{"compound": "TaNbW2Te8", "space_group": "Pm, no. 6", "method": "DFT-PBEsol", "Nb–neighbour distance averaged over the 8 closest atoms [Å]": 2.821, "Ta–neighbour distance averaged over the 8 closest atoms [Å]": 2.823}